Within rev-vdW-DF2, hexagonal WOSe in No. 187 is found to have a unit cell dimension a of 3.031 Å and a cell parameter along the c axis of 11.85 Å.
trigonal Ga3Al3P2As4 in No. 156 was studied in PBEsol, where its unit cell dimension a equals 3.948 Å and its cell parameter along the c axis equals 19.50 Å.